First-principles data

formula, symmetry, case, functional, remark, result
tetragonal Co2NbTi3, P4/mmm, -, PET-OMat-S (machine-learned potential), -, E_form -0.25 eV/atom
C7H9N, Fdd2, at 2 GPa, PBEsol+D3, -, theoretical energy band gap 3.70 eV
trigonal Cu3Nb2Ti2, P3m1, -, r2SCAN+SOC, -, D(E) averaged from about 0.2 eV below to about 0.2 eV above EF 1.050 states/eV per atom
cubic Ba6O8Ti, Fm-3m, -, evGW@r2SCAN, -, theoretical minimum direct energy gap 3.411 eV
Cs3TaSe4, I-42m, -, LDA, -, E_form -1.13 eV/atom
HfZrSi2C4, P3m1, -, r²SCAN, doubtful, average electron effective mass 0.67 m0
trigonal HfS4Se2Zr2, P-3m1, -, PBEsol, doubtful: it includes the strain energy of another functional's geometry, E_form -1.52 eV/atom
VRe2, Fd-3m, on the lattice of VMn2, PBEsol, -, D(E) averaged from about 0.2 eV below to about 0.2 eV above EF 1.139 states/eV per atom; elastic constant C11 978.2 GPa; elastic constant C12 780.7 GPa
orthorhombic GeHf2NbO8, Cmmm, -, MACE-MPA-0 (machine-learned potential), -, modulus of rigidity (Hill average) 85.80 GPa; E_VRH 219.7 GPa; νH 0.280; longitudinal sound velocity vl (polycrystalline) 6.120 km s⁻¹; polycrystalline shear wave velocity 3.382 km s⁻¹; Debye temperature from elastic constants 490.0 K
tetragonal ordered AuCd0.5Zn0.5, P4/mmm, started as P4/mmm, PET-OMat-S (machine-learned potential), -, E_form -0.21 eV/atom
tetragonal MoPd9Ta2, P4/mmm, +1.2% biaxial strain in the (001) plane, PBEsol, -, out-of-plane strain ε⊥ for the (001) orientation -1.408 %
tetragonal AlGa4Ir, I4/mcm, "-3.6% biaxial strain in the (001) plane, other dimensions held", r²SCAN, -, strain energy 33.27 meV atom⁻¹; mean in-plane normal stress in the tension-positive convention -9.806 GPa
tetragonal MgMnSe2, P-4m2, +2% biaxial strain in the (001) plane, PBEsol+SOC, -, magnetic moment 1.25 μB per atom
monoclinic F6InPd, P2/c, -, r²SCAN, -, density ρ 5.030 g/cc; average nearest-neighbor distance 2.019 Å; lattice parameter a 5.573 Å; lattice parameter b 5.112 Å; lattice parameter c 7.841 Å; conventional unit cell angle β 97.71 °
monoclinic ordered CuGa0.5Al0.5Se2, C2, -, HSE06, doubtful: it includes the strain energy of another functional's geometry, configurational energy (I-42m ordering taken as zero) -14.04 meV atom⁻¹
orthorhombic Ag2BGaSe4, Aem2, -, PBEsol, -, configurational energy (I-4 ordering taken as zero) 32.26 meV atom⁻¹